DFT results

orthorhombic C2 Pt1 Zr4 (Cmcm) was studied in r2SCAN meta-GGA, where its maximum ρλ over the transport axes equals 57.8 ×10⁻¹⁶ Ω m². Within r2SCAN meta-GGA, rhombohedral Mg1 P2 Zr1 (R3̄m) is found to have a single-crystal elastic constant C11 of 179 GPa, a single-crystal elastic constant C12 of 50.4 GPa, a single-crystal elastic constant C13 of 59.4 GPa, a single-crystal elastic constant C33 of 150 GPa, a single-crystal elastic constant C44 of 49.8 GPa and a single-crystal elastic constant C14 of 10.0 GPa.